## SF₆ on the (0001) face of hydroxylated hexagonal La₂O₃ with 10.0 OH/nm², coverage 0.83 per nm², reacted: split into SF4 (unbound) and 2 × F (on La), 2 S-F bonds opened
HSE06-D3//r²SCAN+rVV10 results
remark: not checked against measurements; one of several forms of this termination; the surface is metastable, as it has a lower form; other products may be lower
reactive adsorption energy from the gas (negative if exothermic): -1.74 eV

## gaseous Zr(MeCp)2(OMe), name: methoxobis(methylcyclopentadienyl)zirconium
ωB97M-V without VV10//ωB97X-D3(BJ) results
dipole moment: 0.76 D

## InGaZnO4 in P2/m, Os on Ga's site, with its cations ordered, net spin 2 μB at charge +1 and 3 μB at charge 0
HISS results
remark: a lower electronic state was found; such values missed their lab check
vertical photoionization energy (electron release from charge 0): 2.23 eV
vertical emission energy if radiative (hole capture at charge 0): 1.82 eV

## zinc-blende GeSi in F4̄3m, No. 216, bismuth atom occupying a silicon lattice site, ordered approximant, net defect charge +1 e
r²SCAN + T-matrix results
remark: not checked against measurements; the real, disordered material conducts heat much less well
resonant phonon-scattering frequency: 1.8 THz

## zinc-blende InAs, zirconium atom occupying an indium lattice site, defect charge +1, concentration 1e20 cm⁻³, carrier-phonon scattering not included
HSE06 (partly with r²SCAN force constants) + T-matrix and Boltzmann transport results
remark: the same calculation in r2SCAN missed its lab check on dopants that give free carriers; the defect's scattering is probably a little low
lattice thermal conductivity at 300 K (free paths limited by boundaries to 20 nm): 2.92 W/(m K)
lattice thermal conductivity at 300 K (free paths limited by boundaries to 100 nm): 5.99 W/(m K)
lattice thermal conductivity at 300 K (free paths limited by boundaries to 1000 nm): 11.2 W/(m K)

## gas-phase reaction Ru(C2H5)Cp(CO)2 + cyclo[CH2SiH2CH2SiH2] → Ru(CH2SiH2CH2SiH2CH2CH3)Cp(CO)2, second reactant: a molecular model of a carbosilane ring of two Si; surface modeled: a low-k organosilicate
ωB97M-V//ωB97X-D3(BJ) results
remark: not checked against measurements
reaction enthalpy at 298 K: -88.9 kJ/mol
Gibbs energy of reaction at 100 °C and 1 bar: -23.7 kJ/mol
Gibbs energy of reaction at 200 °C and 1 bar: -5.0 kJ/mol
Gibbs energy of reaction at 300 °C and 1 bar: 13.8 kJ/mol
Gibbs energy of reaction at 400 °C and 1 bar: 32.7 kJ/mol

## amorphous In-Ga-Zn oxide (In:Ga:Zn = 4:1:1), O atom (bonded to 2 In and 2 Zn; 3.84 Å from the defect) at interstitial H (charge -1; as a hydroxyl; nearest metals Ga at 2.5 Å, In at 2.6 Å, In at 2.7 Å, Ga at 2.8 Å and In at 3.1 Å)
r²SCAN results
remark: not checked against measurements; a learned potential made the glass; metals trap two of the electrons, and in HSE06 such forms are almost never as stable as charge +1; includes a lasting rearrangement of the glass; without the cell's charged background, about 0.2 eV higher per unit of positive charge; with the core hole its sign may differ
initial-state O 1s binding-energy shift (relative to its element's mean in the defect-free film): 0.06 eV
initial-state O 1s binding-energy shift (relative to the same atom without the defect): 0.14 eV

## Cr single atom on defective free-standing 1H-MoTe₂ monolayer with one missing Mo atom
r²SCAN+rVV10 results
remark: not checked against measurements; a trap on the path costs more to leave; leaving the opening costs more
barrier to pass through the sheet from where it lands: 0.12 eV

## Mo(110): AlH₃(N(CH₃)₃)* -> AlH₂(N(CH₃)₃)* + H*
optB88-vdW//rev-vdW-DF2 results
remark: this method puts whole depositions too far uphill
reaction energy (each species adsorbed separately): -0.10 eV

## amorphous Al₂O₃ with 7.2 OH/nm², MoCl5 adsorbed on a full inhibitor layer of butylsilane (bound by SiH3(nBu) + H* → SiC4H11* + H2; 2.7 per nm²), less one molecule per cell,, surface cell area 1.11 nm²
transition-state theory on HSE06-D3(BJ)//r²SCAN+rVV10 results
remark: not checked against measurements; one patch of a glass that a learned potential made; the slab has a lower form; with estimated vibrations
Arrhenius activation energy of molecular desorption (400 °C): 1.38 eV
log10 of the rate constant of molecular desorption in s⁻¹ (250 °C): 4.9
log10 of the rate constant of molecular desorption in s⁻¹ (400 °C): 7.9
log10 of the rate constant of molecular desorption in s⁻¹ (550 °C): 9.7

## SiO₂ (amorphous), reaction Si-O + HBr → Si-Br + H-O of one molecule with one Si-O bond, for one representative 1.61 Å Si–O bond, attacked Si coordinated by 4 O, leaving O by 2 Si, Si–O–Si angle 158°
r²SCAN+rVV10 results
remark: a learned potential made the glass
calculated gap of the cell at Γ (before the molecule comes): 6.23 eV
calculated gap of the cell at Γ (with the molecule beside it, before it reacts): 5.26 eV
calculated gap of the cell at Γ (at the transition state): 4.94 eV
calculated gap of the cell at Γ (in the product): 5.65 eV

## Al(CH3)3 adsorbed on the bare TiC(100) surface, adsorbed as the whole molecule, 0.82 per square nanometre
r²SCAN+rVV10 results
deformation energy of the surface: 0.14 eV
deformation energy of the adsorbate: 0.80 eV
interaction energy of the deformed adsorbate and surface: -2.86 eV
nonlocal dispersion term of the adsorption energy: -0.48 eV

## the reaction HCl* + O* → OH* + Cl* on Mo/N-terminated β-Mo2N(001)
rev-vdW-DF2 results
remark: this method missed its lab check; no saddle, as the path falls straight to the products; the top lies below the separated reactants or products
energy of the proposed path's top above the separately adsorbed reactants: -0.50 eV

## gas-phase dissociative ionization e⁻ + VCp → V⁺ + Cp + 2 e⁻
CCSD(T)//ωB97X-D3(BJ) results
remark: not checked against measurements
thermochemical threshold energy at 0 K: 10.58 eV

## perovskite SrTiO₃ with 2 Nd substituting for Sr and 1 Sr vacancy per 4 formula units, lowest-energy config. found, stress = 0, SG Cm, pseudocubic a ≤ b ≤ c
PBEsol on r²SCAN+rVV10 geometries results
remark: not checked against measurements
mean Born effective charge of Nd along a: 4.05 e
mean Born effective charge of Nd along b: 4.41 e
mean Born effective charge of Nd along c: 3.75 e
mean Born effective charge of Sr along a: 2.40 e
mean Born effective charge of Sr along b: 2.52 e
mean Born effective charge of Sr along c: 2.67 e

## initially bare NiAl(110), after adsorbing 13.0 Br per nm², removal of one surface atom as Ni(g), 0.92 nm² cell
RPBE//r²SCAN+rVV10 results
remark: not checked against measurements; a rebuilt layer, which a real surface needn't reach; an upper bound
removal energy (at the easiest site found, with any ligands taken from the surface): 4.57 eV